Q: What does r2SCAN+D3(BJ) give for neutral V_S (next to 2 Sn and 1 Zr) in ZrSnS4 (C2/m, #12) (36-atom cell, from the pure elements)?
A: The defect formation energy is 2.87 eV.

Task: estimate the SCAN result for neutral V_Ir in Y2Ir3Zn (R-3m, #166) (24-atom cell, from the pure elements) (remark: doubtful: it includes the strain energy of another functional's geometry).
Answer: defect formation energy 2.32 eV

Task: estimate the BEEF-vdW result for neutral V_Ta (site 2 of 3) in Ta3Si5C8 (Pm, #6) (32-atom cell, from the pure elements) (remark: doubtful: it includes the strain energy of another functional's geometry).
Answer: defect formation energy 1.85 eV

Q: What does hybrid DFT (HSE06) give for neutral V_C in Sc2Mn2CSi2 (I4/mmm, #139) (35-atom cell, from the pure elements) (remark: doubtful: it includes the strain energy of another functional's geometry)?
A: The defect formation energy is -5.08 eV.